{"compound": "a free-standing (011) film of 8 cation layers cut from polar orthorhombic (Pca21) HfO2", "system": "polar axis c, with 3 × (O replaced by 2 F) on each face per 37 Å² cell", "method": "one-shot HSE06 on r2SCAN+rVV10 orbitals and geometries", "remark": "not checked against measurements; includes the effect of the field from its faces' net charge", "E_rel w.r.t. bulk monoclinic P21/c, HF(g) and H2O(g) at 0 K [meV per cation]": -128.6}